- hexagonal F₆Ga₃O₆RbSe₂ (space group P6₃mc): r2SCAN specific heat capacity at constant volume cV (T = 298 K) 0.534 kJ/(kg K)
- gamma-GaSe (space group R3m): r2SCAN+rVV10 temperature derivative of thermal pressure in the a direction at room temperature 1.2 MPa/K, ∂Pb/∂T at constant strain at room temperature 1.2 MPa/K, c-axis thermal pressure coefficient at room temperature 0.56 MPa/K